| formula | space group | theory | volume [Å³ per atom] |
|---|---|---|---|
| LaScPd | P4/nmm | DFT-r2SCAN | 25.3 |
| SnHg2SiP4 | I-4 | DFT-r2SCAN | 23.2 |